{"compound": "(0001)-oriented β-trisilicon tetranitride surface", "system": "5.9 Å thick layer", "method": "DFT-r2SCAN", "E_vac − E_CBM [eV]": 3.71, "lab value": "Si3N4 (amorphous): electron affinity = 2.1 eV"}
{"compound": "InGa3Se2S2", "space_group": "P3m1, no. 156", "system": "P(Se) (site 1 of 2), 1-in-8 replacement", "method": "SevenNet-l3i5+D3(BJ) (machine-learned potential)", "substitution energy [eV]": 1.31}
{"compound": "(10-10)-oriented WAl5 surface", "space_group": "P6_322, no. 182", "system": "4.3 Å thick layer", "method": "PET-MAD-S 1.6 (machine-learned potential)", "specific surface energy [J/m^2]": 2.10}
{"compound": "MgScGe2", "space_group": "Amm2", "system": "sodium incorporated on the scandium sublattice, 14.3% Na", "method": "DFT-PBEsol", "D(E) averaged from about 0.4 eV below to about 0.4 eV above EF [states/eV per atom]": 0.443}